DFT results

formula & symmetry & system & method & density of electronic states g(E) within roughly 0.2 eV on either side of the Fermi level [states/eV per atom] & spin polarization near E_F [%] & maximum local spin moment [μB] \\
\hline
V3TiO8 & #71 & (001)-oriented surface, 9.8 Å thick film & DFT (PBE) & 0.389 & 99.79 & 1.150 \\